First-principles data

bare Ir(111), N atom (bonded to 3 C, and to Ir of the surface) of intact adsorbed NMe3, coverage 0.98 per nm² by r²SCAN ΔSCF on r²SCAN+rVV10 geometries (remark: its lab check passed, but had no case like this) → core-level N 1s binding energy (from the Fermi level, calibrated to one measured line) 400.01 eV
amorphous WO3 with 4.1 OH per nm² (a model of tungsten's native oxide) versus methylated amorphous SiO2 (a model of SiOCH), with 2.8 Si-CH3 and 1.4 OH per nm², initial uptake of bis(ethylcyclopentadienyl)ruthenium after the inhibitor trimethoxy(propyl)silane (100 Pa; a layer with a one-molecule gap in each cell wherever it stays), precursor at 10 Pa by transition-state theory on optB88-vdW//r²SCAN+rVV10 (no better than guessing on published processes) (remark: r2SCAN+rVV10 missed its lab check on sticking probabilities; first steps on ideal surfaces, not a film's selectivity; one patch of a glass that a learned potential made; the limits are for a further step that takes 1 s or no time; the slab may have a lower form; this approach missed its lab check on selectivity; uptake on SiOCH may be too high; uptake on oxidised W is rough) → lower limit of log10 of the uptake rate on oxidised W over that on SiOCH (150 °C) 6.7, upper limit of log10 of the uptake rate on oxidised W over that on SiOCH (150 °C) 18.1
gas-phase RuO2(OH) fragmentation yielding RuO2 and OH by ωB97M-V//ωB97X-D3(BJ) (remark: not checked against measurements) → bond dissociation energy at 0 K 3.01 eV
beta-Ga2O3 in C2/m, tungsten atom occupying a gallium lattice site (W_Ga), on the Ga site with 6 O neighbours at a mean 2.00 Å, net spin 0 μB at charge +3 and 1 μB at charge +2 by HISS (remark: the host also self-traps holes; such values missed their lab check) → vertical emission energy if radiative (hole capture at charge +2) 1.16 eV, vertical photoionization energy (hole release from charge +3) 3.64 eV
amorphous InGaZnO4 generated with a cooling rate of 270 K/ps, O atom (bonded to 1 Ga and 2 Zn at 1.84 to 1.92 Å), defect-free, quenched sample 1 by LAK on r²SCAN geometries (remark: such values missed their lab check; a learned potential made the glass) → quadrupole coupling C_Q of ¹⁷O 4.45 MHz
In_4 cluster on α-cristobalite SiO2(101) with 4.9 single silanols per nm², lowest flat-lying form by r²SCAN+rVV10 (remark: the flat form isn't level) → shortest In-In distance within the cluster 2.93 Å, shortest distance to a surface O atom 2.83 Å, net Bader charge on the cluster 0.25 e, net Hirshfeld spin moment on the cluster 0.0 μB, adhesion energy against the free cluster frozen in this shape (positive if bound) 0.93 eV
reaction Ti(CH3)Cl3(g) + 7/6 Si3H8(g) → TiSi2(s) + 3/2 SiCl2(g) + 25/6 H2(g) + CH4(g) by ωB97M-V with measured sublimation enthalpies and rev-vdW-DF2's formation energy of the solid (remark: this method missed its lab check) → reaction enthalpy at 298 K -0.49 eV
B-Ta2O5 in C2/c, Ce on Ta's site by DD-RSH-CAM → distance from the Ce atom to its nearest neighbour, O (charge +1) 2.04 Å, displacement of the Ce atom from the lattice site (charge +1) 0.41 Å, distance from the Ce atom to its nearest neighbour, O (charge -1) 2.03 Å, displacement of the Ce atom from the lattice site (charge -1) 0.13 Å, distance from the Ce atom to its nearest neighbour, O (charge -2) 2.17 Å, displacement of the Ce atom from the lattice site (charge -2) 0.22 Å
gaseous BMe(OMe)2, name: dimethoxy(methyl)borane by binary-encounter-Bethe (BEB) theory on Hartree-Fock orbitals with an ωB97M-V threshold (remark: not checked against measurements) → total electron-impact ionization cross section at 100 eV 12.7 Å², total electron-impact ionization cross section at 200 eV 10.4 Å², total electron-impact ionization cross section at 500 eV 6.30 Å², total electron-impact ionization cross section at 1000 eV 3.86 Å²
Ruddlesden-Popper phase Ca2ZrO4, (001) film at -2% biaxial strain, space group Pbca, the ideal Ruddlesden-Popper cell's axes a ≤ b by PBEsol on r²SCAN+rVV10 geometries (remark: not checked against measurements) → mean Born effective charge of O along a -2.60 e, mean Born effective charge of O along b -2.60 e, mean Born effective charge of O along c -2.48 e
the aqueous cleavage of the Si-Ge bond of Si(OH)3-GeH3 (a cluster model of SiGe) by HF, 3 further explicit waters, etchant at 1 mol/L, associative path by r²SCAN-D4/SMD//B3LYP-D4 (remark: this method missed its lab check; ωB97M-V's barriers for Ge and SiGe are far above those from measured etch rates) → Gibbs energy barrier at 25 °C (largest rise from the reactants or any minimum reached first) 47.4 kJ/mol, log10 of the Eyring rate per bond in s⁻¹ (25 °C, 1 mol/L of etchant) 4.5
bare Mo(110), surface Mo atom (bonded to 10 Mo, and to Cl and Al of the adsorbate; level with the adsorbate-free surface's top heavy atom) beside intact adsorbed AlMe2Cl, coverage 0.89 per nm² by r²SCAN on r²SCAN+rVV10 geometries (remark: at best metastable, as a reacted form is lower) → Bader charge of Mo (ground state) 0.01 e, Bader charge of Mo (with the core hole, counting its charge) -0.51 e
amorphous InGaZnO_x (In/Ga/Zn molar ratio 4/1/1), O atom (bonded to 4 In; 3.22 Å from the defect) at an O vacancy (charge 0; the missing O was bonded to 3 In and 1 Zn; nearest metals Zn at 1.9 Å, In at 2.0 Å, In at 2.1 Å, In at 2.3 Å and In at 3.7 Å) by LAK on r²SCAN geometries (remark: such values missed their lab check; a learned potential made the glass; it may ionize in a larger cell) → quadrupole coupling C_Q of ¹⁷O -1.10 MHz
amorphous In-Ga-Zn oxide (In:Ga:Zn = 1:2:1), In atom (bonded to 5 O; 2.73 Å from the defect) at interstitial H (charge +1; as a hydroxyl; nearest metals Zn at 2.3 Å, Ga at 2.5 Å, In at 2.7 Å, Zn at 2.8 Å and Ga at 3.0 Å) by DFT (r2SCAN) (remark: not checked against measurements; a learned potential made the glass; includes a lasting rearrangement of the glass; without the cell's charged background, about 0.2 eV higher per unit of positive charge; with the core hole its sign may differ) → initial-state In 1s binding-energy shift (relative to its element's mean in the defect-free film) 0.24 eV, initial-state In 1s binding-energy shift (relative to the same atom without the defect) -0.17 eV
CCCC* → 2 C2* on Si-terminated Mo3Si(110) by harmonic transition-state theory on RPBE//rev-vdW-DF2 → log10 of the forward rate constant in s⁻¹ (200 °C) 2.4, log10 of the forward rate constant in s⁻¹ (300 °C) 4.3, log10 of the forward rate constant in s⁻¹ (400 °C) 5.7, log10 of the backward rate constant in s⁻¹ (300 °C, per site at unit coverages) 2.6
H-terminated Si(001)-(2×1) except at the reaction site, reaction SiCl3* + H* → SiCl2* + HCl(g) (elimination from an adsorbed fragment; the group's Cl leaves with the other site's H, and its Si atom bonds to that site) at neighbouring atoms of two dimers in one row (Ge-SiCl3 and Ge-H), 2.36 nm² cell by transition-state theory on HSE06-D3(BJ)//r²SCAN+rVV10 with a CCSD(T) cluster correction (remark: not checked against measurements) → log10 of the rate constant of crossing the barrier in s⁻¹ (400 °C) -10.0, log10 of the rate constant of crossing the barrier in s⁻¹ (600 °C) -4.5, log10 of the rate constant of crossing the barrier in s⁻¹ (800 °C) -1.1, log10 of the rate constant of crossing the barrier in s⁻¹ (1000 °C) 1.3
4H-SiC, complex of hydrogen in an interstitial position and the carbon self-interstitial (H_i–C_i), 4H polytype, charge 0, Cs symmetry, atom: the defect's C, with 1 H, 1 C and 2 Si as neighbours by DFT (r2SCAN) → on-site force constant (stiffest axis, with all other atoms held) 50.3 eV/Å², on-site force constant (middle axis, with all other atoms held) 37.1 eV/Å², on-site force constant (softest axis, with all other atoms held) 35.6 eV/Å²
isolated neutral Ge–W atom pair, lowest electronic state found, head-on collision, by centre-of-mass energy by scalar-relativistic CCSD(T) (remark: not checked against measurements; lacks spin-orbit coupling, which matters here) → distance of closest approach (at 1 eV) 1.843 Å, distance of closest approach (at 3 eV) 1.764 Å, distance of closest approach (at 10 eV) 1.599 Å, distance of closest approach (at 100 eV) 1.126 Å
an adlayer of atomic N on Co/Si-terminated CoSi2(110), 1.21 nm² cell by RPBE//rev-vdW-DF2 (remark: not checked against measurements; the surface itself rearranges; at best metastable in rev-vdW-DF2; may be far too high, as forms that rebuild the surface were set aside) → mean formation energy per adsorbate (10.7 per nm², against N2(g)) -0.06 eV
formation of the Nb(OH)2⁺/OH⁻ ion pair in electron collisions with free Nb(OH)3 molecules by PBE0-D3(BJ)//ωB97X-D3(BJ) (remark: not checked against measurements; a ground state's spin is unsure) → thermochemical threshold energy at 0 K 9.74 eV
Si, complex of carbon in an interstitial position and a substitutional carbon atom (C_i–C_Si), charge -1, spin 1/2, about C2v symmetry, nucleus: Si with 4 Si at 2.34 to 2.35 Å, 4.43 Å from the atom with the most spin, mean of 4 alike by r²SCAN on HSE06 geometries (remark: the isotropic part lacks core polarization) → isotropic ²⁹Si hyperfine coupling a -6.85 MHz, axial ²⁹Si hyperfine coupling b (A∥ = a + 2b) -1.37 MHz
an isolated pair of neutral Xe and Hg atoms, lowest electronic state found, relative to the separate atoms by scalar-relativistic CCSD(T) (remark: not checked against measurements) → interaction energy (0.45 Å apart) 6409.8 eV, interaction energy (0.5 Å apart) 4660.4 eV, interaction energy (0.6 Å apart) 2625.2 eV, interaction energy (0.7 Å apart) 1530.4 eV, interaction energy (0.8 Å apart) 934.8 eV, interaction energy (1 Å apart) 376.7 eV
interstitial H at the asymmetric 52.2° grain boundary (3 -4 0)/(2 -11 10) (Σ75) in fcc Cu, site ranked 78 of 151 from the most stable by a learned potential, 1.04 solute atoms per nm² by r²SCAN + Landauer transport (remark: this method missed its lab check on pure metals' clean boundaries) → specific resistance added to the clean boundary's 0.027 fΩ m², specific resistance 0.223 fΩ m², mean electron reflection probability 20.6 %, Landauer conductance per area 0.9269 ×10¹⁵ S/m²
one indium atom on an unsupported 1H-MoS2 monolayer with two neighbouring sulfur vacancies on the upper side, at the transition state for passing through by r²SCAN+rVV10 → height above the sheet's mid-plane 0.59 Å, Bader charge of In 0.51 e, Hirshfeld moment of In 0.03 μB, net spin moment 1 μB, shortest In-S distance 2.58 Å, shortest In-Mo distance 2.60 Å
amorphous In2O3, O atom (bonded to 4 In; 3.28 Å from the defect) at interstitial H (charge -1; as a hydroxyl; nearest metals In at 2.5 Å, In at 2.5 Å, In at 2.6 Å, In at 2.8 Å and In at 2.8 Å) by LAK on r²SCAN geometries (remark: such values missed their lab check; a learned potential made the glass; it may ionize in a larger cell; metals trap two of the electrons, and in HSE06 such forms are almost never as stable as charge +1; includes a lasting rearrangement of the glass) → quadrupole coupling C_Q of ¹⁷O -2.23 MHz
tetragonal (P42/nmc) Hf0.5Zr0.5O2, clamped to the polar phase's (101) plane at -3% biaxial strain, in its own lowest orientation, one quasi-random Hf16Zr16O64 cell by r²SCAN+rVV10 → volume per cation site 32.51 Å³, mean in-plane stress (positive if tensile) -11.0 GPa
gaseous V(NEtMe)3, name: tris(ethylmethylamido)vanadium by binary-encounter-Bethe (BEB) theory on Hartree-Fock orbitals with an ωB97M-V threshold (remark: not checked against measurements; its ionization threshold is unsure; Hartree-Fock's electronic state may differ from DFT's) → total electron-impact ionization cross section at 8 eV 0.216 Å², total electron-impact ionization cross section at 10 eV 0.844 Å², total electron-impact ionization cross section at 12 eV 1.83 Å², total electron-impact ionization cross section at 15 eV 4.53 Å², total electron-impact ionization cross section at 20 eV 11.6 Å², total electron-impact ionization cross section at 30 eV 22.5 Å²
near-interfacial N-DB (backed by 2 Si, H added) in the Si4O5N2/Si(001) stack, 3.7 Å into the amorphous Si4O5N2 from interface 2 by hybrid DFT (HSE06) (remark: one site in one model; a lower structure may be missing; not checked against measurements) → binding energy (positive if bound) relative to a free H atom (charge 0 before and after) 5.15 eV, binding energy (positive if bound) relative to a free H atom (Fermi level at the VBM of Si) 5.10 eV, binding energy (positive if bound) relative to a free H atom (Fermi level at mid-gap of Si) 4.54 eV, binding energy (positive if bound) relative to a free H atom (Fermi level at the CBM of Si) 3.98 eV
amorphous InGaZnO_x (In/Ga/Zn molar ratio 1/3/2), Zn atom (bonded to 6 O; 2.73 Å from the defect) at interstitial H (charge +1; as a hydroxyl; nearest metals Zn at 2.4 Å, In at 2.4 Å, Zn at 2.5 Å, Zn at 2.7 Å and Zn at 2.7 Å) by HSE06 on r²SCAN geometries (remark: such values missed their lab check; a learned potential made the glass) → quadrupole coupling C_Q of ⁶⁷Zn 12.3 MHz
N on O's site in amorphous In-Ga oxide (In:Ga = 1:1), at an O site originally bonded to Ga at 1.88 Å, Ga at 1.93 Å, In at 2.17 Å by HISS (remark: a learned potential made the glass; not checked against measurements, and a related check on crystals missed; one site in one model) → reaction energy of filling the O vacancy (negative if favourable) (from ½N2, charge 0 when empty and -1 when filled, Fermi level at the conduction band minimum) -0.30 eV, reaction energy of filling the O vacancy (negative if favourable) (from ½N2, charge +2 when empty and -1 when filled, Fermi level at the conduction band minimum) -0.20 eV
a C dangling bond (backed by three Si) with added Cl near the interface of SiO2 on the polar faces of 4H-SiC, 1.0 Å into the 4H-SiC from interface 2, the C face, (000-1), of 4H-SiC against SiO2 by DFT (r2SCAN) (remark: one site in one model; the site was built around H, so may be tight; a lower structure may be missing; not checked against measurements) → binding energy (positive if bound) relative to a free Cl atom (charge 0 before and after) 1.78 eV, binding energy (positive if bound) relative to a free Cl atom (Fermi level at the VBM of 4H-SiC) 1.78 eV, binding energy (positive if bound) relative to a free Cl atom (Fermi level at mid-gap of 4H-SiC) 1.78 eV, binding energy (positive if bound) relative to a free Cl atom (Fermi level at the CBM of 4H-SiC) 0.55 eV
monoclinic HfO2 in P2_1/c, yttrium atom occupying a hafnium lattice site (Y_Hf), net spin 1 μB at charge 0 and 0 μB at charge -1 by DD-r²SCAN (remark: the same atoms are lower as another defect; from an extrapolated curve; such values missed their lab check) → relaxation energy (charge 0, from the geometry of charge -1) 1.21 eV, Huang Rhys factor (charge 0, from the geometry of charge -1) 40